According to ωB97X-D3(BJ), gaseous FeH2⁺ (quartet, rearranged, cation of: iron dihydride) has a shortest Fe–H distance of 1.866 Å and a θ(H–Fe–H) of 24 deg.